Computed values

| compound | symmetry | case | theory | remark | result | measured |
|---|---|---|---|---|---|---|
| H-terminated Ge(001)-(2×1) except at the reaction site | - | reaction SnCl2(g) → SnCl2* (addition to dangling bonds; the Sn atom bridges the two sites) at the two atoms of one dimer (bare Ge and bare Ge), A = 2.56 nm² per surface cell | HSE06-D3(BJ)//r2SCAN+rVV10 | not checked against measurements | overall reaction energy, from the separated reactants to the product -1.36 eV | - |
| amorphous gallium-zinc oxide (2:1 Ga:Zn) | - | O atom (bonded to 2 Ga at 1.80 to 1.82 Å), pristine, quenched model 8 | LAK on r2SCAN geometries | such values missed their lab check; a learned potential made the glass | C_Q (e²qQ/h) of ¹⁷O 4.86 MHz | - |
| a-InGaZnO (In:Ga:Zn = 2:1:3) | - | O atom (bonded to 1 In, 1 Ga and 2 Zn; 3.34 Å from the defect) at an O vacancy (charge +2; the missing O was bonded to 1 Ga and 3 Zn; nearest metals Zn at 2.2 Å, Ga at 2.2 Å, Zn at 2.2 Å, Zn at 2.6 Å and Ga at 3.2 Å) | r2SCAN meta-GGA | such values missed their lab check; a learned potential made the glass; includes a lasting rearrangement of the glass | C_Q (e²qQ/h) of ¹⁷O -1.73 MHz; electric-field-gradient (EFG) asymmetry η 0.76 | - |
| zinc-blende CSi | - | aluminum-for-silicon substitution (Al(Si)), net magnetization 1 μB (q = 0), 0 μB (q = -1) | HISS | this method missed its lab check | (0/−) CTL above the VBM 0.34 eV; (0/−) CTL below the CBM 2.41 eV | CSi (3C, F-43m): defect level above the valence band = 250 meV (for Al, acceptor, approximate value); CSi (β, F-43m): defect level above the valence band = 200 meV (for Al, acceptor) |
| N on O's site with added H near the interface of amorphous HfO2 on amorphous In3GaZn2O8 | - | 2.6 Å into the amorphous In3GaZn2O8 from interface 1 | HSE06 hybrid DFT | one site in one model; a metastable level; the glass itself may hold the carrier; the passivant doesn't stay bonded at the defect; this method missed its lab check | +1/0 trap level above the valence band edge of amorphous In₃GaZn₂O₈ 0.73 eV | - |
| F-terminated m-HfO₂(1̄11) (18.3 F nm⁻²) | - | surface Hf atom (bonded to 4 F and 4 O; 2.2 Å below the adsorbate-free surface's top heavy atom; one of 2 alike) beside intact adsorbed benzotriazole, adsorption density 0.76 nm⁻² | PBEsol ΔSCF on r2SCAN+rVV10 geometries | its lab check passed, but had no case like this; the surface is metastable, as it has a lower form; its calibration, in a metal, may not carry over; a bond of the surface opens; less sure for a transition metal in a compound | Hf 4f7/2 binding energy (referenced to the vacuum level of the adsorbate-free surface, calibrated to one measured line) 24.14 eV | - |
| rutile O₂Sn | P4₂/mnm, no. 136 | indium–nitrogen defect pair (In(Sn)–N(O)), charge +3, C1 symmetry, local vibrational mode: the highest of 2 found about its light atoms | RPBE at r2SCAN's lattice | its lab check passed, but had no case like this | harmonic vibrational frequency 1033 1/cm | - |
| HfSiO4 | I41/amd | vanadium (V, which isn't a vacancy) on Hf's site, charge -2, spin 3/2, about C2v symmetry, nucleus: Si with 4 O at 1.60 to 1.64 Å, 3.49 Å from the atom with the most spin, mean of 2 alike | PBEsol on HSE06 geometries | - | integrated spin magnetization in the atom's Voronoi volume 0.004 electrons | - |